rev-vdW-DF2 gives hexagonal TaNbTe₄ (P-6m2, no. 187) (pressurized to 4 GPa) an atomic volume of 24.8 A^3/atom. SevenNet-0 (machine-learned potential) gives trigonal Ru₂NbN₃ (P-3m1, no. 164) (remark: doubtful: it relaxed to a cell whose proportions differ from the given one's by over 8%) an atomic volume of 11.3 A^3/atom.